First-principles data

We ran r2SCAN molecular dynamics on the recoil ejection of SiI from the surface of Si(111), with one H on each top Si atom, then modified (H replaced by I: 5.2 per nm²) (kick along the outward normal to the group SiI as a whole, which has 3 Si-Si bonds to the surface and whose Si lies 2.45 Å below the highest atom, 1.15 nm² cell at 0 K, one trajectory after a recoil of 29.17 eV, the departing fragment being the kicked atoms with any ligands that hung on them, less any that have broken away) and found that its greatest force pulling the departing fragment back is 4.38 eV/Å and its rise of the departing fragment at the greatest force is 1.22 Å.